DFT results

With DFT (r2SCAN), we obtain for Zr₁₀Mo₁₀B₂C₁₃ in P1̄ (close pair) a d_min(B–B) of 3.097 Å.